Ga₄SnO₈ (C2/m) / MACE-MPA-0 (machine-learned potential) / bulk modulus 137 GPa
LaRuGeN (P4/nmm) / PBEsol / bulk modulus 145 GPa
TiAgGa (Amm2) / PBEsol / bulk modulus 128 GPa
Hf4RhIn (P4/mmm) / PET-OMAD-S (machine-learned potential) / bulk modulus 115 GPa
MgTaIrZn (F-43m) / SevenNet-0 (machine-learned potential) / bulk modulus 163 GPa
GaAl₂PAs₂ (Immm) / GFN1-xTB (tight binding) / bulk modulus 83 GPa
CdGeO₃ (R3̄c) / PBEsol / bulk modulus 198 GPa
SnPbCd2SeTe3 (Pm) / PBEsol / bulk modulus 35 GPa
Ge₄SSeTe₂ (R3m) / MACE-MPA-0 (machine-learned potential) / bulk modulus 28 GPa
Ba₂GaTaO₆ (Fm3̄m) / MACE-MPA-0+D3(BJ) (machine-learned potential) / bulk modulus 155 GPa
Pt3S2Se2Te2 (Cm) / PBEsol / bulk modulus 61 GPa
LaYIr₄ (F4̄3m) / PBEsol / bulk modulus 205 GPa
AgNi₂Sn (P4/mmm) / PET-OMat-S (machine-learned potential) / bulk modulus 131 GPa
Fe₂CoMn₂Ni (P4mm) / PBEsol (remark: doubtful) / bulk modulus 223 GPa
Ge2SnS2Se4 (P3m1) / rVV10 / bulk modulus 37 GPa
LiBiS (P2₁/m) / rVV10 / bulk modulus 25 GPa